HSE06 + Boltzmann transport with a constant mean free path predicts that BaOs4Sb12 in Im-3 (r2SCAN structure) (remark: not checked against measurements) has a three-axis average of the transverse orbital MR at a field-mean free path product of 100 T nm of 5.6 %, a three-axis average of the transverse orbital MR at a field-mean free path product of 1000 T nm of 96 %, a longitudinal orbital MR (three-axis average, field × mean free path = 100 T nm) of 2.4 % and a longitudinal orbital MR (three-axis average, field × mean free path = 1000 T nm) of 31 %.
r2SCAN + spin-orbit coupling + Boltzmann transport with a constant mean free path predicts that V2CAs MAX phase (r2SCAN structure) (remark: not checked against measurements) has a three-axis average of the transverse orbital MR at a field-mean free path product of 100 T nm of 1.5 %, a three-axis average of the transverse orbital MR at a field-mean free path product of 1000 T nm of 39 %, a longitudinal orbital MR (three-axis average, field × mean free path = 100 T nm) of 0.34 % and a longitudinal orbital MR (three-axis average, field × mean free path = 1000 T nm) of 8.9 %.
r2SCAN + Boltzmann transport with a constant mean free path gives shandite-type Pd3Tl2S2 (r2SCAN structure) (remark: not checked against measurements) a three-axis average of the transverse orbital MR at a field-mean free path product of 100 T nm of 3.1 %, a three-axis average of the transverse orbital MR at a field-mean free path product of 1000 T nm of 92 %, a longitudinal orbital MR (three-axis average, field × mean free path = 100 T nm) of 2.0 % and a longitudinal orbital MR (three-axis average, field × mean free path = 1000 T nm) of 47 %.
r2SCAN + spin-orbit coupling + Boltzmann transport with a constant mean free path predicts that palladium(II) selenide in P4_2/m (r2SCAN structure) (remark: not checked against measurements; its Fermi surface is small, so slight doping could change this greatly; it has a gap, or nearly one, in some functional, so may be no metal) has a three-axis average of the transverse orbital MR at a field-mean free path product of 100 T nm of 1.9 %, a three-axis average of the transverse orbital MR at a field-mean free path product of 1000 T nm of 140 %, a longitudinal orbital MR (three-axis average, field × mean free path = 100 T nm) of 0.15 % and a longitudinal orbital MR (three-axis average, field × mean free path = 1000 T nm) of 3.7 %.
PBEsol + Boltzmann transport with a constant mean free path gives Mg2Ir5AlB2 in P4/mbm (r2SCAN structure) (remark: not checked against measurements) a three-axis average of the transverse orbital MR at a field-mean free path product of 100 T nm of 4.8 %, a three-axis average of the transverse orbital MR at a field-mean free path product of 1000 T nm of 100 %, a longitudinal orbital MR (three-axis average, field × mean free path = 100 T nm) of 2.7 % and a longitudinal orbital MR (three-axis average, field × mean free path = 1000 T nm) of 52 %.
r2SCAN + spin-orbit coupling + Boltzmann transport with a constant mean free path gives LiHg3 in P6_3/mmc (r2SCAN structure) (remark: not checked against measurements) a three-axis average of the transverse orbital MR at a field-mean free path product of 100 T nm of 2.4 %, a three-axis average of the transverse orbital MR at a field-mean free path product of 1000 T nm of 55 %, a longitudinal orbital MR (three-axis average, field × mean free path = 100 T nm) of 0.89 % and a longitudinal orbital MR (three-axis average, field × mean free path = 1000 T nm) of 17 %.
HSE06 + Boltzmann transport with a constant mean free path predicts that Pd5CdP in P4/mmm (r2SCAN structure) (remark: not checked against measurements) has a three-axis average of the transverse orbital MR at a field-mean free path product of 100 T nm of 1.3 %, a three-axis average of the transverse orbital MR at a field-mean free path product of 1000 T nm of 38 %, a longitudinal orbital MR (three-axis average, field × mean free path = 100 T nm) of 0.49 % and a longitudinal orbital MR (three-axis average, field × mean free path = 1000 T nm) of 11 %.
r2SCAN + spin-orbit coupling + Boltzmann transport with a constant mean free path predicts that Pd3TlH in Pm-3m (r2SCAN structure) (remark: not checked against measurements) has a three-axis average of the transverse orbital MR at a field-mean free path product of 100 T nm of 1.4 %, a three-axis average of the transverse orbital MR at a field-mean free path product of 1000 T nm of 60 %, a longitudinal orbital MR (three-axis average, field × mean free path = 100 T nm) of 0.29 % and a longitudinal orbital MR (three-axis average, field × mean free path = 1000 T nm) of 8.5 %.
r2SCAN + spin-orbit coupling + Boltzmann transport with a constant mean free path gives CsCl-type LuPd in Pm-3m (r2SCAN structure) (remark: not checked against measurements) a three-axis average of the transverse orbital MR at a field-mean free path product of 100 T nm of 0.36 %, a three-axis average of the transverse orbital MR at a field-mean free path product of 1000 T nm of 14 %, a longitudinal orbital MR (three-axis average, field × mean free path = 100 T nm) of 0.22 % and a longitudinal orbital MR (three-axis average, field × mean free path = 1000 T nm) of 8.2 %.
HSE06 + Boltzmann transport with a constant mean free path gives MgGa2 in Pbam (r2SCAN structure, axes c < a < b) (remark: not checked against measurements) a three-axis average of the transverse orbital MR at a field-mean free path product of 100 T nm of 3.6 %, a three-axis average of the transverse orbital MR at a field-mean free path product of 1000 T nm of 70 %, a longitudinal orbital MR (three-axis average, field × mean free path = 100 T nm) of 1.5 % and a longitudinal orbital MR (three-axis average, field × mean free path = 1000 T nm) of 20 %.
PBEsol + Boltzmann transport with a constant mean free path predicts that Al3Ni in Pnma (r2SCAN structure, axes c < a < b) (remark: not checked against measurements) has a three-axis average of the transverse orbital MR at a field-mean free path product of 100 T nm of 2.9 %, a three-axis average of the transverse orbital MR at a field-mean free path product of 1000 T nm of 59 %, a longitudinal orbital MR (three-axis average, field × mean free path = 100 T nm) of 1.8 % and a longitudinal orbital MR (three-axis average, field × mean free path = 1000 T nm) of 27 %.
HSE06 + Boltzmann transport with a constant mean free path predicts that CeCo4B4-type LuRh4B4 (r2SCAN structure) (remark: not checked against measurements) has a three-axis average of the transverse orbital MR at a field-mean free path product of 100 T nm of 1.6 %, a three-axis average of the transverse orbital MR at a field-mean free path product of 1000 T nm of 34 %, a longitudinal orbital MR (three-axis average, field × mean free path = 100 T nm) of 0.87 % and a longitudinal orbital MR (three-axis average, field × mean free path = 1000 T nm) of 18 %.
PBEsol + Boltzmann transport with a constant mean free path predicts that RuAl6 in Cmcm (r2SCAN structure, axes b < a < c) (remark: not checked against measurements) has a three-axis average of the transverse orbital MR at a field-mean free path product of 100 T nm of 3.9 %, a three-axis average of the transverse orbital MR at a field-mean free path product of 1000 T nm of 110 %, a longitudinal orbital MR (three-axis average, field × mean free path = 100 T nm) of 2.0 % and a longitudinal orbital MR (three-axis average, field × mean free path = 1000 T nm) of 21 %.
r2SCAN + Boltzmann transport with a constant mean free path predicts that Li3Tl in Fm-3m (r2SCAN structure) (remark: not checked against measurements) has a three-axis average of the transverse orbital MR at a field-mean free path product of 100 T nm of 0.46 %, a three-axis average of the transverse orbital MR at a field-mean free path product of 1000 T nm of 18 %, a longitudinal orbital MR (three-axis average, field × mean free path = 100 T nm) of 0.31 % and a longitudinal orbital MR (three-axis average, field × mean free path = 1000 T nm) of 9.9 %.
r2SCAN + spin-orbit coupling + Boltzmann transport with a constant mean free path gives lanthanum nickel borocarbide in I4/mmm (r2SCAN structure) (remark: not checked against measurements) a three-axis average of the transverse orbital MR at a field-mean free path product of 100 T nm of 0.54 %, a three-axis average of the transverse orbital MR at a field-mean free path product of 1000 T nm of 21 %, a longitudinal orbital MR (three-axis average, field × mean free path = 100 T nm) of 0.29 % and a longitudinal orbital MR (three-axis average, field × mean free path = 1000 T nm) of 13 %.
r2SCAN + spin-orbit coupling + Boltzmann transport with a constant mean free path gives tantalum digermanide in P6_222 (r2SCAN structure) (remark: not checked against measurements) a three-axis average of the transverse orbital MR at a field-mean free path product of 100 T nm of 1.5 %, a three-axis average of the transverse orbital MR at a field-mean free path product of 1000 T nm of 39 %, a longitudinal orbital MR (three-axis average, field × mean free path = 100 T nm) of 0.62 % and a longitudinal orbital MR (three-axis average, field × mean free path = 1000 T nm) of 15 %.
HSE06 + Boltzmann transport with a constant mean free path predicts that SrPdSi in P2_13 (r2SCAN structure) (remark: not checked against measurements) has a three-axis average of the transverse orbital MR at a field-mean free path product of 100 T nm of 0.94 %, a three-axis average of the transverse orbital MR at a field-mean free path product of 1000 T nm of 44 %, a longitudinal orbital MR (three-axis average, field × mean free path = 100 T nm) of 0.45 % and a longitudinal orbital MR (three-axis average, field × mean free path = 1000 T nm) of 10 %.
HSE06 + Boltzmann transport with a constant mean free path predicts that L12 ScIr3 in Pm-3m (r2SCAN structure) (remark: not checked against measurements) has a three-axis average of the transverse orbital MR at a field-mean free path product of 100 T nm of 0.78 %, a three-axis average of the transverse orbital MR at a field-mean free path product of 1000 T nm of 27 %, a longitudinal orbital MR (three-axis average, field × mean free path = 100 T nm) of 0.45 % and a longitudinal orbital MR (three-axis average, field × mean free path = 1000 T nm) of 9.1 %.
PBEsol + Boltzmann transport with a constant mean free path predicts that rock-salt lanthanum monosulfide in Fm-3m (r2SCAN structure) (remark: not checked against measurements; without dispersion, so weakly bound layers or chains may lie too far apart) has a three-axis average of the transverse orbital MR at a field-mean free path product of 100 T nm of 0.12 %, a three-axis average of the transverse orbital MR at a field-mean free path product of 1000 T nm of 3.8 %, a longitudinal orbital MR (three-axis average, field × mean free path = 100 T nm) of 0.093 % and a longitudinal orbital MR (three-axis average, field × mean free path = 1000 T nm) of 1.5 %.
r2SCAN + Boltzmann transport with a constant mean free path predicts that cubic BaNbO3 (r2SCAN structure) (remark: not checked against measurements) has a three-axis average of the transverse orbital MR at a field-mean free path product of 100 T nm of 0.41 %, a three-axis average of the transverse orbital MR at a field-mean free path product of 1000 T nm of 13 %, a longitudinal orbital MR (three-axis average, field × mean free path = 100 T nm) of 0.17 % and a longitudinal orbital MR (three-axis average, field × mean free path = 1000 T nm) of 2.2 %.
LAK + Boltzmann transport with a constant mean free path predicts that TiPdGe in P-62m (r2SCAN structure) (remark: not checked against measurements) has a three-axis average of the transverse orbital MR at a field-mean free path product of 100 T nm of 2.0 %, a three-axis average of the transverse orbital MR at a field-mean free path product of 1000 T nm of 79 %, a longitudinal orbital MR (three-axis average, field × mean free path = 100 T nm) of 0.66 % and a longitudinal orbital MR (three-axis average, field × mean free path = 1000 T nm) of 12 %.
PBEsol + Boltzmann transport with a constant mean free path predicts that Pt2B in P6_3/mmc (r2SCAN structure) (remark: not checked against measurements; the lattice has imaginary phonons at 295 K in one or more functionals) has a three-axis average of the transverse orbital MR at a field-mean free path product of 100 T nm of 0.90 %, a three-axis average of the transverse orbital MR at a field-mean free path product of 1000 T nm of 27 %, a longitudinal orbital MR (three-axis average, field × mean free path = 100 T nm) of 0.38 % and a longitudinal orbital MR (three-axis average, field × mean free path = 1000 T nm) of 9.0 %.
HSE06 + Boltzmann transport with a constant mean free path predicts that HfSn in P2_13 (r2SCAN structure) (remark: not checked against measurements; the lattice has imaginary phonons at 295 K in one or more functionals) has a three-axis average of the transverse orbital MR at a field-mean free path product of 100 T nm of 0.91 %, a three-axis average of the transverse orbital MR at a field-mean free path product of 1000 T nm of 37 %, a longitudinal orbital MR (three-axis average, field × mean free path = 100 T nm) of 0.57 % and a longitudinal orbital MR (three-axis average, field × mean free path = 1000 T nm) of 18 %.
PBEsol + Boltzmann transport with a constant mean free path gives TaCoSi in Pnma (r2SCAN structure, axes b < a < c) (remark: not checked against measurements) a three-axis average of the transverse orbital MR at a field-mean free path product of 100 T nm of 2.6 %, a three-axis average of the transverse orbital MR at a field-mean free path product of 1000 T nm of 88 %, a longitudinal orbital MR (three-axis average, field × mean free path = 100 T nm) of 0.95 % and a longitudinal orbital MR (three-axis average, field × mean free path = 1000 T nm) of 20 %.